Simulation summary

Within HISS + transition-state theory with a kT/h prefactor, an N dangling bond bonded to three Ga, close to the interface of Si3N4 on polar GaN faces (0.8 Å into the GaN from interface 2, the N face, (000-1), of GaN against Si3N4, total charge 0, reaction: N• + H2 → N-H + H) (remark: one path at one site in one model; the released atom ends up bonded, not free; the reactants have a lower arrangement; not checked against measurements) is found to have a lg(kf/s⁻¹), ZPE-corrected, at 125 °C of 9.8 and a lg(kf/s⁻¹), ZPE-corrected, at 400 °C of 11.3.
Within r2SCAN with semicore states, an In atom (bonded to 6 O at 2.05 to 2.30 Å) in amorphous indium zinc oxide with an atomic In:Zn ratio of 2:1 (pristine, quenched model 2) (remark: such values missed their lab check, which had only other elements; a learned potential made the glass) is found to have a ¹¹⁵In quadrupolar coupling constant C_Q of -188 MHz.
A Ga atom (neighbours O at 1.86, 1.86 and 1.89 Å; H at 1.57 Å; nearest metal In at 2.97 Å; 1.57 Å from the defect) at an O vacancy holding one H (charge +1; as H on metal; the missing O was bonded to 2 In and 1 Ga; nearest metals Ga at 1.7 Å, In at 2.1 Å, Zn at 3.3 Å, In at 3.4 Å and In at 3.6 Å) in low-density amorphous InGaZnO4 (4.75 g/cm³) was studied in r2SCAN ΔSCF (remark: not checked against measurements; a learned potential made the glass; includes a lasting rearrangement of the glass; without the cell's charged background, about 0.2 eV higher per unit of positive charge), where its Ga 2p core-level shift (CLS) from the mean Ga binding energy in the pristine film equals -0.09 eV.
Within r2SCAN+rVV10//rev-vdW-DF2, CHCHCHC/Rh(111) (remark: the same calculation in rev-vdW-DF2 missed its lab check; the slab's lower magnetic state isn't used) is found to have a formation energy with CH4(g) and H2(g) as reference states of 4.01 eV.